* a free-standing (11-20) film of 8 cation layers cut from hexagonal (P-3m1) La2O3, indexed on a 3.9 × 3.9 × 6.1 Å cell, with 2 H2O taken up on each face per 41 Å² cell: one-shot HSE06 on r2SCAN+rVV10 orbitals and geometries (remark: not checked against measurements; sensitive to the arrangement of H; the k-mesh can miss a band edge) ionisation energy (mean of both faces) 5.58 eV, electron affinity (mean of both faces) 0.80 eV, computed band gap (counting any surface states) 4.79 eV
* a free-standing (0001) film of 7 cation layers cut from wurtzite (P63mc) GaN, 2×2 cell, with 3 × (OH⁻ added on the positive face and H⁺ added on the negative face), doped with 1 Al for Ga per 35 Å² cell, dopants in the outermost cation layer at the polarization's positive face: r2SCAN+rVV10 (remark: not checked against measurements; sensitive to the arrangement of H; the k-mesh can miss a band edge) ionisation energy (polarization's positive face) 5.09 eV, ionisation energy (polarization's negative face) 4.19 eV, electron affinity (polarization's positive face) 2.83 eV, electron affinity (polarization's negative face) 1.93 eV, computed band gap (counting any surface states) 2.26 eV
* a free-standing (111) film of 6 cation layers cut from polar orthorhombic (Pca21) Hf0.5Zr0.5O2, polar axis c, Hf and Zr in alternate planes, with 1 × (OH⁻ added on the positive face and H⁺ added on the negative face), doped with 2 La for Hf and 1 O vacancy per 45 Å² cell, dopants in the outermost cation layer at the polarization's positive face: r2SCAN+rVV10 (remark: not checked against measurements; sensitive to the arrangement of H; the k-mesh can miss a band edge) ionisation energy (polarization's positive face) 5.61 eV, ionisation energy (polarization's negative face) 6.28 eV, electron affinity (polarization's positive face) 1.23 eV, electron affinity (polarization's negative face) 1.90 eV, computed band gap (counting any surface states) 4.38 eV
* free-standing rutile (P42/mnm) SnO₂(110) slab with 6 cation layers, 2×1 cell, bare, doped with 2 N for O and 1 O vacancy per 43 Å² cell, dopants in the middle layers: r2SCAN+rVV10 (remark: not checked against measurements; the k-mesh can miss a band edge) ionisation energy (face with the higher vacuum level) 7.59 eV, ionisation energy (face with the lower vacuum level) 7.55 eV, electron affinity (face with the higher vacuum level) 6.60 eV, electron affinity (face with the lower vacuum level) 6.57 eV, computed band gap (counting any surface states) 0.98 eV
* isolated slab with 6 metal-atom layers built from bulk non-polar Pbcn Hf₀.₅Zr₀.₅O₂ in the (100) orientation, orientation given in the axes of a 4.9 × 5.7 × 5.2 Å cell, Hf planes alternating with Zr planes, 1 HF per surface, in-plane cell area 30 Å²: HSE06 on r2SCAN+rVV10 geometries (remark: not checked against measurements; sensitive to the arrangement of H; the k-mesh can miss a band edge) ionisation energy (mean of both faces) 8.89 eV, electron affinity (mean of both faces) 2.83 eV, computed band gap (counting any surface states) 6.07 eV
* substrate-free Hf₀.₅Zr₀.₅O₂ film 6 cation layers thick, cut parallel to the (101) plane of the tetragonal P42/nmc crystal, indexed on a 3.6 × 3.6 × 5.2 Å cell, Hf and Zr in alternate planes, with 2 H2O taken up on each face, doped with 1 Si for Hf per 45 Å² cell, dopants in the outermost cation layer at the face with the higher vacuum level before doping: one-shot HSE06 on r2SCAN+rVV10 orbitals and geometries (remark: not checked against measurements; sensitive to the arrangement of H; the k-mesh can miss a band edge) ionisation energy (face with the higher vacuum level before doping) 7.43 eV, ionisation energy (face with the lower vacuum level before doping) 7.34 eV, electron affinity (face with the higher vacuum level before doping) 1.68 eV, electron affinity (face with the lower vacuum level before doping) 1.60 eV, computed band gap (counting any surface states) 5.74 eV
* a free-standing (001) film of 6 cation layers cut from polar orthorhombic (Pca21) ZrO2, polar axis c, 1×2 cell, with 2 × (OH⁻ added on the positive face and H⁺ added on the negative face), doped with 2 Nd for Zr and 1 O vacancy per 53 Å² cell, dopants in the middle layers: r2SCAN+rVV10 (remark: not checked against measurements; sensitive to the arrangement of H; the k-mesh can miss a band edge; 4f levels left out) ionisation energy (polarization's positive face) 6.49 eV, ionisation energy (polarization's negative face) 7.01 eV, electron affinity (polarization's positive face) 2.54 eV, electron affinity (polarization's negative face) 3.07 eV, computed band gap (counting any surface states) 3.95 eV
* slab model of the orthorhombic Pca21 HfO₂ (101) surface (free-standing, 8 cation layers), polar axis along c, each face with 1 extra O in peroxide form per 36 Å² surface cell: HSE06 on r2SCAN+rVV10 geometries (remark: this method missed its lab check; it may have no barrier to the lower form; only metastable; the k-mesh can miss a band edge) ionisation energy (from the bulk band edge, polarization's positive face) 6.82 eV